According to r2SCAN+U+rVV10, rhombohedral Mn3GeI8 (#166) has a ⟨μ_spin(Mn)⟩ including induced moments of 5 μ_B.
At the r2SCAN+U+rVV10 level, monoclinic MoF5 (#15) shows a ⟨μ_spin(Mo)⟩ including induced moments of 1 μ_B.
According to r2SCAN+U, trigonal Sr3MnHf2O9 (#164) has a ⟨μ_spin(Mn)⟩ including induced moments of 3 μ_B.
According to r²SCAN, orthorhombic ZnAlMoO4 (#63) has a ⟨μ_spin(Mo)⟩ including induced moments of 2.78 μ_B.
According to r²SCAN, trigonal ScIr2O6 (#162) has a ⟨μ_spin(Ir)⟩ including induced moments of 1.36 μ_B.
At the r²SCAN level, NiCu3 (R-3m) shows a ⟨μ_spin(Ni)⟩ including induced moments of 0.25 μ_B.
According to r²SCAN, FePt2Al4 (R-3m) has a ⟨μ_spin(Fe)⟩ including induced moments of 1.91 μ_B.
According to r2SCAN+U, LiCrCl4 (Imma) has a ⟨μ_spin(Cr)⟩ including induced moments of 3 μ_B.
At the r2SCAN+U+rVV10 level, triclinic (NH4)2Mn(H2P2O7)2·2H2O (#2) shows a ⟨μ_spin(Mn)⟩ including induced moments of 5 μ_B.
At the r2SCAN+rVV10 level, monoclinic C8H12MnN10O2 (#9) shows a ⟨μ_spin(Mn)⟩ including induced moments of 5 μ_B.
At the r2SCAN+rVV10 level, CaIrF6 (C2/m) shows a ⟨μ_spin(Ir)⟩ including induced moments of 1 μ_B.
At the r2SCAN+U level, monoclinic Li4PbCoO6 (#5) shows a ⟨μ_spin(Co)⟩ including induced moments of 1 μ_B.
At the r²SCAN level, cubic Sr2CuTaO6 (#225) shows a ⟨μ_spin(Cu)⟩ including induced moments of 1.75 μ_B.
At the r2SCAN+rVV10 level, monoclinic FeSbO2At (#11) shows a ⟨μ_spin(Fe)⟩ including induced moments of 4 μ_B.
According to r²SCAN, tetragonal VRh3Zn2 (#123) (remark: With all its spins parallel, the crystal lies 3.2 meV per spin above this order in r2SCAN, which is far more than in the model. So its spins don't follow the model, and none of these values can be relied on) has a ⟨μ_spin(V)⟩ including induced moments of 0.63 μ_B.
At the r²SCAN level, monoclinic SrZnIrO5 (#15) shows a ⟨μ_spin(Ir)⟩ including induced moments of 2.72 μ_B.